Simulation summary

H on O's site in a stack of amorphous HfO2 and amorphous SiO2 between TiN(001) electrodes with 1.7 more O per nm² (10.9 Å from the electrode's outer plane at interface 1 (with the amorphous HfO2) and 1.3 Å from the boundary between the oxides, in the amorphous HfO2, at a site bonded to 3 Hf, 8.6×10¹³ per cm²) was studied in HSE (remark: one site in one model; unstable Bader basins), where its defect-induced gain in Bader electrons of the electrode equals -0.42 and its Bader charge of the H atom equals -0.55 e.
Within HSE, Mg-for-Hf substitution in a monoclinic HfO2(010) stack with Mo(110) electrodes on both sides (2.8 Å from the electrode's outer plane at interface 1, at a site bonded to 1 Mo + 5 O, 9.4×10¹³ per cm²) (remark: one site in one model; includes another atom's leaving its site) is found to have a defect-induced gain in Bader electrons of the electrode of -0.71 and a Bader charge of the Mg atom of 1.72 e.
carbon interstitial in an amorphous Al2O3 capacitor stack with Ru(0001) electrodes (1.1 Å from the electrode's outer plane at interface 1, 10.5×10¹³ per cm²) was studied in r²SCAN (remark: one site in one model), where its defect-induced gain in Bader electrons of the electrode equals -0.61, its shortest bond length of the C atom, to Ru equals 1.890 Å and its Bader charge of the C atom equals -0.68 e.